Computed values

Al/Rh-terminated RhAl(110) with one Al atom 2.2 Å below the surface replaced by W by rev-vdW-DF2 → height h of W above the top atoms of the bare surface -2.05 Å, distance of W from the ideal lattice position 0.13 Å, minimum W–Rh interatomic distance 2.47 Å, partial charge on W from Bader analysis 0.96 e, maximum host-atom displacement 0.11 Å
substitutional W at a site 1.8 Å below the Cu(100) surface by rev-vdW-DF2 → height h of W above the top atoms of the bare surface -1.65 Å, distance of W from the ideal lattice position 0.10 Å, minimum W–Cu interatomic distance 2.55 Å, partial charge on W from Bader analysis 0.52 e, maximum host-atom displacement 0.13 Å
W in place of one Si atom in the top plane of the Ru/Si-terminated CsCl-type RuSi(110) surface by rev-vdW-DF2 → height h of W above the top atoms of the bare surface 0.00 Å, distance of W from the ideal lattice position 0.00 Å, minimum W–Ru interatomic distance 2.61 Å, minimum W–Si interatomic distance 2.81 Å, partial charge on W from Bader analysis 0.76 e, maximum host-atom displacement 0.18 Å
substitutional W at a site 2.3 Å below the Pd(111) surface by rev-vdW-DF2 → height h of W above the top atoms of the bare surface -2.21 Å, distance of W from the ideal lattice position 0.05 Å, minimum W–Pd interatomic distance 2.69 Å, partial charge on W from Bader analysis 1.22 e, maximum host-atom displacement 0.05 Å
W in place of one Si atom 2.7 Å below the Si-terminated hexagonal MoSi2(10-11) surface by rev-vdW-DF2 → height h of W above the top atoms of the bare surface -2.67 Å, distance of W from the ideal lattice position 0.11 Å, minimum W–Mo interatomic distance 2.57 Å, minimum W–Si interatomic distance 2.66 Å, partial charge on W from Bader analysis 0.23 e, maximum host-atom displacement 0.18 Å
one W atom filling a single Ta vacancy 4.2 Å beneath the Si-terminated (10-12) facet of TaSi<sub>2</sub> by rev-vdW-DF2 → height h of W above the top atoms of the bare surface -4.17 Å, distance of W from the ideal lattice position 0.02 Å, minimum W–Si interatomic distance 2.59 Å, partial charge on W from Bader analysis 0.17 e, maximum host-atom displacement 0.04 Å